Computed values

formula	symmetry	case	method	remark	result
antipolar orthorhombic (Pbca) ZrO2 doped with 6.25 cat.% Mg, charge-compensated by oxygen vacancies on 3.12% of the O sites	-	Zr30Mg2O62 SQS supercell, one configuration, matched to the polar phase's (111) plane at +2% biaxial strain, own lowest-energy orientation	r2SCAN+rVV10	-	Bader charge of Mg (average) 1.77 e; Bader charge of Zr (average) 2.68 e; Bader charge of O (average) -1.35 e
clean amorphous Al2O3 surface	-	surface Al atom (bonded to 5 O, and to F of the adsorbate; 0.9 Å below the adsorbate-free surface's top heavy atom) beside intact adsorbed WF6, at a coverage of 0.90/nm²	PBEsol ΔSCF on r2SCAN+rVV10 geometries	its lab check passed, but had no case like this; one small patch, and a learned potential made the glass; partly dissociated, with a bond stretched by over 18%; at best metastable, as a reacted form is lower	binding energy offset of the aluminum 2p3/2 photoemission peak from the substrate's own peak 0.30 eV
an O vacancy with added N near the interface of amorphous Al2O3 on amorphous InGaZnO4	-	6.6 Å into the amorphous InGaZnO4 from interface 2	r²SCAN	one site in one model; a metastable level in HSE06; the glass itself may hold the carrier; includes a wider rearrangement of the stack; the same calculation in HSE06 missed its lab check	thermodynamic charge-state transition energy (0/-1) measured from the valence band top of amorphous InGaZnO4 0.35 eV
H atom transfer from adsorbed CH2CH to the Al-terminated NiAl(100) surface, leaving CH2C*	-	-	RPBE//rev-vdW-DF2	not checked against measurements	energy change of the surface reaction, each species adsorbed on its own 0.32 eV
diamond-cubic Ge	Fd-3m	N on Ge's site next to N on Ge's site, in its lowest form at each charge	HSE06	-	V_rel (q = 0) -39.5 Å3; biaxial strain coefficient of the formation energy, (001) plane, tensile strain positive, charge state q = 0 232 meV/%; dE_f/dε for uniaxial stress ∥ [110] (ε > 0 in tension, q = 0, min. over orientations) 11 meV/%; highest slope of formation energy vs. tensile strain among defect orientations, uniaxial stress along [110], charge 0 216 meV/%
gaseous TaCl4(SMe)	-	name: tetrachloro(methanethiolato)tantalum	G0W0@ωB97X-D3(BJ)//ωB97X-D3(BJ)	not checked against measurements	IE of occupied level 13, numbered from the top with degenerate levels merged 24.6 eV; IE of occupied level 14, numbered from the top with degenerate levels merged 24.8 eV; IE of occupied level 15, numbered from the top with degenerate levels merged 25.5 eV
o-HfO2	Pca2_1	Sc–N complex (ScHf–NO), charge +3, spin 1/2, on the O site with 3 Hf at a mean 2.10 Å, about C1 symmetry, nucleus: Sc with 6 O at 1.96 to 2.27 Å and 1 N at 2.29 Å, part of the defect, 2.29 Å from the atom with the most spin	r2SCAN on HSE06 geometries	the electron may be partly the host's own	Voronoi spin population of the atom 0.015 electrons
the reaction AlCpI* → AlI* + (Cp)* on Al/Cu-terminated θ-CuAl2(101)	-	-	optB88-vdW//rev-vdW-DF2	this method puts whole depositions too far uphill	energy change of the surface reaction, each species adsorbed on its own 0.07 eV
a free-standing (110) film of 10 cation layers cut from rock salt (Fm-3m) GaN	-	2×2 cell, with 5 H2O taken up on each face per 50 Å² cell	r2SCAN on r2SCAN+rVV10 geometries	not checked against measurements	ΔE vs. bulk WZ (P63mc) + free H2O at 0 K 539.8 meV per cation; relative energy of the parent bulk structure with respect to wurtzite (P63mc) 929.5 meV per cation
bromellite (BeO)	-	N interstitial defect (N(i)), at the lowest point of the migration energy curve	PBEsol	not checked against measurements	lowest eigenvalue of the elastic dipole tensor in charge state -1, with the Fermi level at the VBM (positive for lattice expansion) 14.1 eV; middle of the three eigenvalues of the elastic dipole P, charge state q = -1, Fermi level pinned at the VBM, P > 0 for expansion 17.0 eV; largest principal elastic dipole component, q = -1, Fermi level referenced to and set at the VBM (positive sign for lattice dilation) 27.9 eV
(001) surface of hydroxylated monoclinic ZrO2, 7.5 bridging OH groups per nm², following adsorption of 7.5 HCl per nm²	-	surface unit cell of 1.07 nm²	HSE06//r2SCAN+rVV10	a rebuilt layer, which a real surface needn't reach	valence band maximum of the slab's upper half relative to vacuum -8.12 eV; vacuum-referenced CBM projected on the upper half of the slab -3.62 eV
4H-SiC	P63mc	Sc on Si's site next to Si on C's site, 4H polytype, charge +3, on the Si site with 4 C at 1.88 to 1.89 Å and the C site with 4 Si at 1.89 Å, atom: Sc with 6 Si at 2.30 to 2.82 Å and 4 C at 2.36 to 2.69 Å, part of the defect	r2SCAN ΔSCF	such values missed their lab check, which had only other elements	initial-state term of ΔE_B(Sc 2p) (reference: Sc on the Si site, defect charge -1) 2.35 eV
Ba/Zr co-doped SrTiO3 perovskite (4 Ba replacing Sr and 4 Zr replacing Ti per 8 f.u.)	-	single SQS, zero stress, space group P1	r2SCAN+rVV10	not checked against measurements	⟨Sr–X⟩ bond length 2.777 angstrom; shortest Sr bond length 2.563 angstrom; ECoN(Sr) 10.4; maximum Sr displacement from the ideal position 0.22 angstrom; ⟨Ba–X⟩ bond length 2.860 angstrom; shortest Ba bond length 2.661 angstrom
transition state for H diffusion into Pd(111)	-	most weakly bound H adatom at a coverage of 15.1 atoms/nm² (9 per cell), the rest remaining adsorbed, between its most stable surface site and its most stable subsurface site within 2.15 Å of the surface	rev-vdW-DF2	-	ν_⊥(H) (lower of two modes perpendicular to the path, fixed host) 1497 1/cm; H vib. freq. (fixed host, higher of 2 modes ⊥ to path) 1503 1/cm
ordered Hf0.5Zr0.5O2	Pc	La–F complex (LaHf–FO), polar orthorhombic phase, Hf and Zr in alternate (001) planes, charge -1, spin 1/2, on the O site with 1 Hf and 2 Zr at a mean 2.11 Å, about C1 symmetry, nucleus: Hf with 7 O at 2.05 to 2.25 Å, 3.21 Å from the atom with the most spin	r2SCAN on HSE06 geometries	-	Voronoi spin population of the atom 0.106 electrons
amorphous oxide of Ga and Zn in the atomic ratio 2:1	-	O atom (neighbours Ga at 1.92 Å (which has 4 O), Zn at 1.94 Å (4 O), Zn at 2.00 Å (4 O), Zn at 2.16 Å (4 O)), quenched, defect-free, sample ID 4	HSE06 ΔSCF on r2SCAN geometries	not checked against measurements; a learned potential made the glass	E_B(O 1s) − ⟨E_B(O 1s, defect-free film)⟩ 0.18 eV
V_O near the a-Y2O3/a-SiO2 interface	-	5.6 Å from interface 1 in a-SiO2, coordinated by 2 Si	TASK	one site in one model; a metastable level in HSE06; includes a wider rearrangement of the stack; an unsure charge correction; the same calculation in HSE06 missed its lab check	thermodynamic charge-state transition energy (+2/+1) measured from the valence band top of amorphous Y2O3 2.73 eV
ordered Ga0.25Al0.75P	P-43m	Ru interstitial defect (Ru(i)), ordered phase of the alloy	DD-RSH-CAM	a lower state may be missing; a charge may not be stable; this method missed its lab check	minimum stable charge state -2 e
reaction Ir(cod)(Cp)* → Ir(cod)* + (Cp)* on Ir(211) precovered with 7.7 NH per nm²	-	1.82 nm² cell, cod: 1,5-cyclooctadiene	harmonic transition-state theory on rev-vdW-DF2	this method missed its lab check on clean surfaces' barriers; a lower path may have been missed; DFT didn't follow the whole path; may be too fast, as any rise to the separated fragments isn't counted	decadic logarithm of the reactive sticking coefficient at 300 °C in the absence of blocking by the layer -13.8
C-type Sc2O3	-	vacancy–Mg complex (VO–MgSc), charge state -1, at the Sc site with 6 O neighbors at 2.12 Å	r²SCAN	such values missed their lab check, which had only other elements	Sc 2p binding-energy shift from the defect-free crystal in the initial-state approximation (average of 2 atoms 2.5 Å from the defect center) -0.64 eV; defect-induced change in the 2p binding energy of one scandium atom 2.8 Å from the center of the defect (initial-state model, relative to the perfect crystal) -0.35 eV; defect-induced change in the 2p binding energy of one scandium atom 3.5 Å from the center of the defect (initial-state model, relative to the perfect crystal) -0.30 eV; defect-induced change in the 2p binding energy of one scandium atom 4.0 Å from the center of the defect (initial-state model, relative to the perfect crystal) -0.32 eV; defect-induced change in the 2p binding energy of one scandium atom 4.1 Å from the center of the defect (initial-state model, relative to the perfect crystal) -0.32 eV
a-InGaZnO (In:Ga:Zn = 1:3:6)	-	O atom (neighbours Ga at 1.86 Å (which has 4 O), Zn at 1.99 Å (4 O), Zn at 2.02 Å (3 O), Zn at 2.03 Å (5 O); 2.54 Å from the defect) at an O vacancy holding one H (charge +1; as H on metal; the missing O was bonded to 1 In, 1 Ga and 2 Zn; nearest metals Zn at 1.9 Å, Zn at 2.0 Å, Ga at 2.4 Å, In at 2.4 Å and Zn at 2.9 Å)	HSE06 on r2SCAN geometries	such values missed their lab check; a learned potential made the glass	oxygen-17 quadrupolar coupling C_Q -1.92 MHz; quadrupolar asymmetry parameter η_Q 0.85
bare cubic TaN(100), distorted	-	surface Ta atom (bonded to 5 N, and to Si of the adsorbate; 0.5 Å below the adsorbate-free surface's top heavy atom) beside intact adsorbed SiF4, coverage 0.65 per nm²	RPBE ΔSCF on r2SCAN+rVV10 geometries	its lab check passed, but had no case like this; the thin slab distorts; the surface is metastable, as it has a lower form; partly dissociated, with a bond stretched by over 18%; the slab is probably too thin, so it may be 0.4 eV off; its calibration, in a metal, may not carry over	Ta 4f7/2 binding energy (referenced to the Fermi level, calibrated to one measured line) 23.60 eV
zincblende AlN with 4.17% of the cations replaced by Zn and 4.17% of the anions by O	-	0 GPa, Al46Zn2N46O2 quasirandom supercell, single configuration	LDA	the same calculation in HSE06 missed its lab check	calculated VBM–CBM gap (counting any defect levels) 2.92 eV
bare anatase TiO2(101)	-	C atom (bonded to H and 2 C, and to Ti of the surface) of intact adsorbed pyrrole, coverage 0.86 per nm²	r2SCAN on r2SCAN+rVV10 geometries	-	ground-state QTAIM charge of C -0.01 e; Bader charge on C in the core-hole state, including the charge of the hole -1.26 e; increase in the adsorbate's Bader electron population with the core hole (an overestimate of the charge transfer) 0.14
amorphous oxide of Ga and Zn in the atomic ratio 1:1	-	Zn atom (neighbours O at 1.90, 1.95 and 2.05 Å; nearest metal Zn at 2.85 Å; 2.08 Å from the defect) with the most spin in its sphere at an O vacancy holding one H (charge 0; as H on metal; the missing O was bonded to 1 Ga and 2 Zn; nearest metals Ga at 1.7 Å, Zn at 2.0 Å, Zn at 2.1 Å, Ga at 2.9 Å and Zn at 3.3 Å)	HSE06 on r2SCAN geometries	not checked against measurements; a learned potential made the glass; it may ionize in a larger cell; the isotropic part lacks core polarization; this form is never the stable one in HSE06	isotropic ⁶⁷Zn hyperfine coupling constant 529 MHz; ⁶⁷Zn hyperfine principal value (smallest in magnitude) 517 MHz; ⁶⁷Zn hyperfine principal value (intermediate in magnitude) 518 MHz; zinc-67 principal hyperfine parameter A of largest magnitude 553 MHz
amorphous In-Ga-Zn oxide (In:Ga:Zn = 3:1:1)	-	O atom (bonded to 3 In; 3.75 Å from the defect) at an O vacancy (charge 0; the missing O was bonded to 4 In; nearest metals In at 1.8 Å, In at 2.1 Å, In at 2.4 Å, In at 2.6 Å and In at 3.8 Å)	r²SCAN	such values missed their lab check; a learned potential made the glass	oxygen-17 quadrupolar coupling C_Q 5.31 MHz; quadrupolar asymmetry parameter η_Q 0.55
amorphous oxide of In and Zn in the atomic ratio 1:5	-	O atom (bonded to 4 Zn; 3.83 Å from the defect) at interstitial H (charge -1; as a hydroxyl; nearest metals Zn at 2.4 Å, Zn at 2.5 Å, Zn at 2.7 Å, Zn at 2.8 Å and In at 2.8 Å)	LAK on r2SCAN geometries	such values missed their lab check; a learned potential made the glass; it may ionize in a larger cell; metals trap two of the electrons, and in HSE06 such forms are almost never as stable as charge +1; includes a lasting rearrangement of the glass	oxygen-17 quadrupolar coupling C_Q 3.02 MHz
bare (10-10) face of AlN	-	C atom (in C4H12NSi; bonded to 3 H and N; one of 2 alike) of reacted SiMe2(NMe2)2 (split into C4H12NSi (on Al and N) and C2H6N (on Al)), at a coverage of 1.08/nm²	r2SCAN ΔSCF on r2SCAN+rVV10 geometries	not checked against measurements; other products may be lower	ΔE_b(C 1s) vs. C bound to 3 H and one N in gaseous (CH3)2Si[N(CH3)2]2 -0.03 eV
bare ruthenium (0001) substrate	-	band of the scissor of CH2 bonded to C and three Ru (one mode per cell) at the reacting site before the step Et* → CH2=CH2* + H* (earlier: Et is adsorbed alone), 1.0 nm² supercell	PBEsol	such values missed their lab check in r2SCAN+rVV10	harmonic frequency ω 1072 1/cm
rutile GeO2	-	Ge-site Mo (MoGe), total magnetic moment 0 μB for q = +2 and 1 μB for q = +1	HISS	such barriers missed their lab check, and real ones can be far lower	E_b,n (classical, CC diagram, q = +2 before capture) 1.52 eV; electron capture barrier from Marcus theory (initial charge state +2) 1.95 eV; classical thermal barrier for hole capture from the 1D configuration-coordinate model, starting charge state +1 0.00 eV; nonradiative hole capture barrier in the Marcus approximation, charge state +1 before capture 0.00 eV
initially bare GaAs(110), after adsorbing 11.8 Cl per nm²	-	removal of one surface atom as GaCl3(g), 1.35 nm² cell	rev-vdW-DF2//r2SCAN+rVV10	not checked against measurements; a rebuilt layer, which a real surface needn't reach; an upper bound	lowest removal energy found among the sites, with any ligands supplied by the surface 0.84 eV
O vacancy near the interface of HfO2/SiO2 on the Si(001) substrate	-	2.3 Å inside a-SiO2, from interface 3, the second interface of SiO2 with HfO2, at a 2-fold Si-coordinated site	r²SCAN	one site in one model; shallow levels aren't counted	stable charge state throughout the Si band gap 0.00 e